When monoclinic Zn<sub>2</sub>RbI<sub>5</sub> (space group C2, monoclinic) is calculated with HSE06, the calculated lowest direct bandgap is 4.058 eV and the hole effective mass m<sub>h</sub>* harmonically averaged over directions is 1.051 mₑ.